First-principles data

r2SCAN+rVV10 run on KNaPb2Br6 (R3) finished: hole conductivity effective mass (directional harmonic mean) = 0.559 m0
vdW-DF2 run on Pb3ZnSe4 (Amm2) finished: hole conductivity effective mass (directional harmonic mean) = 0.336 m0
PBEsol run on Ir2BiSbP2 (P2_1) finished: hole conductivity effective mass (directional harmonic mean) = 0.315 m0, arithmetic mean of the Voigt and Reuss shear moduli = 93.30 GPa, modulus of elasticity (Hill average) = 233.4 GPa, frequency of the highest optical mode at Γ in the computed cell = 469.8 cm-1, ΔH_mix relative to IrSbP (P21/c) and IrBiP (P21/c) = 8.792 meV atom⁻¹, Hill-averaged Poisson ratio = 0.251
TASK run on TlMgInCl6 (P312) finished: hole conductivity effective mass (directional harmonic mean) = 0.942 m0
PBEsol run on CdSnO3 (R-3c) finished: hole conductivity effective mass (directional harmonic mean) = 2.059 m0, arithmetic mean of the Voigt and Reuss shear moduli = 69.68 GPa, modulus of elasticity (Hill average) = 184.0 GPa, relative energy vs. the R-3 polymorph = 32.06 meV atom⁻¹, Hill-averaged Poisson ratio = 0.321
HSE06 run on PbSnSSe (R-3m) (remark: doubtful: the gap is so narrow that the bands may be inverted) finished: hole conductivity effective mass (directional harmonic mean) = 0.075 m0
rMS-RPBEl run on Cs2TaSI5 (I4mm) (remark: doubtful) finished: hole conductivity effective mass (directional harmonic mean) = 1.735 m0
LMBJ run on MgCdZn2Te2S2 (P2) (remark: doubtful) finished: hole conductivity effective mass (directional harmonic mean) = 0.461 m0